{"formula": "MgAlBO4", "sg": "Pnma", "xc": "QSGW", "QSGW direct band gap [eV]": 11.58}
{"formula": "FePd2Pt5", "sg": "I4/mmm", "xc": "r²SCAN", "formation energy of the most stable exchange antisite pair [eV]": 0.10}